Calculated properties

PET-MAD-S 1.6 (machine-learned potential) run on La2AgAl7 (P4mm, No. 99), zinc atom occupying an aluminum lattice site (Zn_Al) (site 4 of 5), 1 in every 28 substituted finished: ΔE_sub = -0.1 eV
HSE run on CrB-type ScSi, lead atom occupying a scandium lattice site (Pb_Sc), 1 in every 14 substituted finished: ΔE_sub = 3.7 eV
r²SCAN run on LaPd2GeSb (Cmme, No. 67), silicon atom occupying a germanium lattice site (Si_Ge), 1 in every 6 substituted finished: ΔE_sub = -0.1 eV
HSE run on Mg2B (P-3m1, No. 164), gallium atom occupying a boron lattice site (Ga_B), 1 in every 18 substituted finished: ΔE_sub = 2.0 eV
GGA-PBEsol run on NpCu2Ge2 (I4/mmm, No. 139), silver atom occupying a copper lattice site (Ag_Cu), 1 in every 10 substituted finished: ΔE_sub = 0.6 eV
HSE run on Mg2CdZnTe4 (Amm2, No. 38), copper atom occupying a cadmium lattice site (Cu_Cd), 1 in every 4 substituted finished: ΔE_sub = 1.7 eV
DFT-LDA run on Mg2InSbN4 (Pmn21, No. 31), germanium atom occupying an antimony lattice site (Ge_Sb), 1 in every 4 substituted (remark: doubtful: it includes the strain energy of another functional's geometry) finished: ΔE_sub = 0.4 eV
AM05 run on BeP2 (C2/c, No. 15), lead atom occupying a phosphorus lattice site (Pb_P) (site 1 of 5), 1 in every 16 substituted (remark: doubtful: it includes the strain energy of another functional's geometry) finished: ΔE_sub = 2.6 eV
PET-MAD-S 1.6 (machine-learned potential) run on rock-salt HfC (Fm-3m, No. 225), bromine atom occupying a carbon lattice site (Br_C), 1 in every 16 substituted finished: ΔE_sub = 2.2 eV
PET-OMat-S (machine-learned potential) run on Sr3Au2In7 (C2/m, No. 12), gallium atom occupying an indium lattice site (Ga_In) (7-fold site), 1 in every 21 substituted finished: ΔE_sub = 0.1 eV
GGA-PBEsol run on NiAs-type AlP (P63/mmc), Si substituting for P, 1 in 24 finished: ΔE_sub = 1.8 eV
SCAN+rVV10 run on SiO2 (C2/m, No. 12), arsenic atom occupying an oxygen lattice site (As_O) (site 8 of 8), 1 in every 24 substituted (remark: doubtful: it includes the strain energy of another functional's geometry) finished: ΔE_sub = 6.6 eV
SevenNet-0 (machine-learned potential) run on ilmenite-type LiNbO3, iridium atom occupying a lithium lattice site (Ir_Li), 1 in every 8 substituted finished: ΔE_sub = 5.0 eV
r²SCAN run on Hg3Zn2Te5 (C2), Ga substituting for Hg (site 2 of 2), 1 in 9 finished: ΔE_sub = 0.4 eV
HSE run on MgLaSc2Pd4 (R-3m, No. 166), titanium atom occupying a scandium lattice site (Ti_Sc), 1 in every 8 substituted finished: ΔE_sub = 1.0 eV
SCAN+rVV10 run on ZrTa4C5 (I4/mmm), W substituting for Ta (site 2 of 2), 1 in 20 (remark: doubtful: it includes the strain energy of another functional's geometry) finished: ΔE_sub = 1.9 eV
GGA-PBEsol run on In3B3P5As (P3m1), Ge substituting for In (site 2 of 3), 1 in 9 finished: ΔE_sub = 0.1 eV
vdW-DF2 run on In4HgTe3 (P2/c, No. 13), bismuth atom occupying a tellurium lattice site (Bi_Te) (site 2 of 3), 1 in every 12 substituted (remark: doubtful: it includes the strain energy of another functional's geometry) finished: ΔE_sub = 0.9 eV
WC run on ScTi3 (P63/mmc, No. 194), hafnium atom occupying a scandium lattice site (Hf_Sc), 1 in every 6 substituted (remark: doubtful: it includes the strain energy of another functional's geometry) finished: ΔE_sub = -0.2 eV
PET-OMat-S (machine-learned potential) run on Ge11C (C2), Al substituting for Ge (site 6 of 6), 1 in 22 finished: ΔE_sub = -0.4 eV
SCAN+rVV10 run on As2Te3 (P-1, No. 2), bismuth atom occupying a tellurium lattice site (Bi_Te) (6-fold site), 1 in every 21 substituted finished: ΔE_sub = 0.8 eV
MACE-MPA-0 (machine-learned potential) run on Hf5Ga (Cmmm, No. 65), lithium atom occupying a gallium lattice site (Li_Ga), 1 in every 6 substituted finished: ΔE_sub = 2.0 eV
SevenNet-l3i5+D3(BJ) (machine-learned potential) run on Y3Sc2InN6 (C2/m, No. 12), zirconium atom occupying an yttrium lattice site (Zr_Y) (site 1 of 2), 1 in every 9 substituted finished: ΔE_sub = -0.5 eV
PET-MAD-S 1.6 (machine-learned potential) run on BaSrGa2Al2 (P4mm), Li substituting for Ga (site 1 of 2), 1 in 8 finished: ΔE_sub = 1.3 eV